Within r2SCAN+rVV10, ordered CdTe₀.₂₅Se₀.₇₅ in Pmm2, No. 25 is found to have a theoretical band gap of 0.83 eV. Fe(110) on BiOCl(001) (matlockite structure) was studied in r2SCAN+rVV10 (remark: this method failed a lab check: a work of adhesion's change between two substrates), where its interfacial cleavage energy equals 0.660 J m⁻², its work of adhesion (lesser of the work of separation and twice the metal surface energy) equals 0.656 J m⁻² and its Young's contact angle equals 140 °. BaZnF₄(010) grown on ZnSnAs₂(110) was studied in r2SCAN+rVV10 with HSE06 band edges, where its band offset VBM(film) − VBM(substrate) equals -5.04 eV and its band offset CBM(film) − CBM(substrate) equals 1.48 eV. CaZrO₃(001) grown on PbTe(110), lattice match 2 was studied in r2SCAN+rVV10 with HSE06 band edges, where its band offset VBM(film) − VBM(substrate) equals -2.81 eV and its band offset CBM(film) − CBM(substrate) equals 2.44 eV. SnTe(110)/GaAs(110) was studied in r2SCAN+rVV10, where its work of separation (WoS) equals 0.418 J m⁻², its smallest cross-interface atomic separation equals 2.63 angstrom and its interface dipole barrier equals -0.416 eV. Within r2SCAN+rVV10 with HSE06 band edges, the Bi₂O₃(010)–Ru(0001) interface is found to have a barrier height Φ_Bn of 1.18 eV. Within r²SCAN, the (001) surface of PrRh2Si2 in I4/mmm is found to have a surface formation energy of 1.48 J m⁻². Within r2SCAN+rVV10 with HSE06 band edges, P21/c La2SiO5(100) on I-42d CuInS2(101) is found to have a band offset VBM(film) − VBM(substrate) of -1.52 eV and a band offset CBM(film) − CBM(substrate) of 3.53 eV. Within r2SCAN+rVV10 with HSE06 band edges, Pnma NiSi(001) on P-31m CdAs2O6(10-10) (remark: this method failed a lab check: a barrier's change between two metals on one substrate) is found to have a barrier height Φ_Bn of 0.0620 eV and a barrier height Φ_Bp of 4.16 eV. the 2D heterostructure GaS/MoSTe was studied in HSE06 with r2SCAN's spin-orbit shift, where its theoretical band gap of the bottom layer equals 1.49 eV and its theoretical band gap of the top layer equals 3.30 eV. Within r2SCAN+rVV10, Fm-3m GdSb(100) on 4H SiC(0001)A is found to have a smallest cross-interface atomic separation of 2.33 angstrom. Within r²SCAN, CaPbF4 in P4/mmm is found to have a strain ε of the best symmetry-retaining coincidence lattice with Si(001) of 3.5 %, a minimum coincidence cell area A_min on Si(001) (misfit ≤ 2%) of 148 Å², a misfit strain for the best simple symmetry-preserving match to Si(001) of 3.5 % and a lattice mismatch strain with Si(001) at the best simple match of 3.5 %. F-43m NbRuSb(110) on P-4m2 Si3Ge(112) [diamond structure (110)] was studied in r2SCAN+rVV10 with HSE06 band edges, where its band offset VBM(film) − VBM(substrate) equals -0.516 eV and its band offset CBM(film) − CBM(substrate) equals -0.347 eV. Within r2SCAN+rVV10, Cmcm HfGe2(021) on P63/mmc Cr2AlC(0001) is found to have a work of separation (WoS) of 3.87 J m⁻², a smallest cross-interface atomic separation of 2.30 angstrom and a ΔΦ (film relative to the substrate) of -0.0456 eV. TiGa₃(101)/ZnAl₂S₄(111) was studied in r2SCAN+rVV10, where its smallest cross-interface atomic separation equals 2.36 angstrom and its interface dipole barrier equals 0.698 eV. Ti(0001) on LaOCl(001) (matlockite structure) was studied in r2SCAN+rVV10 with HSE06 band edges, where its barrier height Φ_Bn equals 1.31 eV.